{"formula": "FeTiBa₂O₆", "sg": "Fm3̄m", "xc": "vdW-DF-cx", "density of states within about 0.4 eV of the Fermi level [states/eV per atom]": 0.333, "spin polarisation near the Fermi level [%]": -1.21, "largest spin moment on one atom [μB]": 2.863}
{"formula": "Mn₅Nb₄Ta", "sg": "P4/mmm", "xc": "HSE06", "density of states within about 0.2 eV of the Fermi level [states/eV per atom]": 0.215}